Task: estimate the r²SCAN result for ScCoB4 (Pbam, orthorhombic).
Answer: density 4.76 g/cm³, cohesive energy 6.24 eV/atom and states at Fermi level 0.309 per eV per atom

Q: What does derived from AMSET without the carriers' screening of phonons (r²SCAN's bands fitted to HSE06's, with spin-orbit coupling), and from the phonons' Boltzmann equation (r²SCAN+rVV10) give for RaTe3 (P-421m) (temperature: 300)?
A: The peak figure of merit with holes at 600 K for the lattice scaled from 300 K is 0.89.

Task: estimate the HSE06 result for ordered Mg0.25Zn0.75O (Pm-3m, cubic) (temperature: 300).
Answer: lattice thermal conductivity along c at 300 K by the Boltzmann equation in HSE06 12.43 W/(m K)

Q: What does Boltzmann equation in r²SCAN+U give for KFePtO4 (P-1, triclinic) (remark: without scattering by spins)?
A: The ratio of the lattice thermal conductivity in r2SCAN+U at 300 K in the best direction to that in the worst is 4.2, the lattice thermal conductivity in r2SCAN+U at 300 K in the worst direction is 2.34 W/(m K) and the mean lattice thermal conductivity at 300 K by the Boltzmann equation in r2SCAN+U is 6.57 W/(m K).

Q: What does r²SCAN, of the electrons alone, at long wavelengths give for calcite-type AlBO3 (R-3c, rhombohedral)?
A: The birefringence is 0.073 and the refractive index is 1.742.

Task: estimate the r²SCAN+U result for GdTiMoO6 (Pna21).
Answer: density 6.18 g/cm³ and energy above competing phases 18 meV/atom

Task: estimate the HSE06 result for SiC (Pbam, orthorhombic).
Answer: theoretical least direct gap 3.75 eV, density 3.18 g/cm³ and energy above competing phases 58 meV/atom
When SiC (cubic, F-43m) is measured, the smallest direct gap is 6.0 eV (300 K). When SiC (phase not stated, 6-layer polytype) is measured, the density is 3.22 g/cm³ (ceramic, hot-pressed armor grade SiC-N, mixed 6H, 15R, 3C polytypes).

Task: estimate the r²SCAN with independent particles and HSE06's gap, where absorption reaches 1 per μm result for wulfenite (PbMoO4) (I41/a) (remark: by direct transitions alone, 0.14 eV above the indirect gap).
Answer: photon energy at which absorption reaches 1 per μm 3.89 eV

Q: What does r²SCAN give for CaB3C (P4/mbm, tetragonal)?
A: The spin polarisation of the current, negative for the minority spin is 0.00 %, the lowest plasma frequency of any direction is 3.65 eV, the highest plasma frequency of any direction is 4.54 eV, the resistivity times mean free path is 23.3 10⁻¹⁶ Ω m², the resistivity times mean free path, along the best axis is 18.1 10⁻¹⁶ Ω m² and the resistivity times mean free path, along the worst axis is 27.2 10⁻¹⁶ Ω m².

Q: What does r²SCAN+U give for hexagonal SrNiO3?
A: The theoretical least direct gap is 1.95 eV.

Q: What does r²SCAN give for VCoAlB6 (Pbam, orthorhombic)?
A: The volume is 8 Å³/atom.

Task: estimate the HSE06 result for Cd2GaF7 (Pnma, orthorhombic) (carriers: electrons).
Answer: least vertical distance from the electrons' band to the next, near its edge, in HSE06, up to 5 eV 1.86 eV